{"formula": "Pd5InSe", "sg": "P4/mmm", "case": "migration of the Se interstitial, path: the easiest", "xc": "r2SCAN on a learned potential's paths", "activation energy for migration [eV]": 1.40}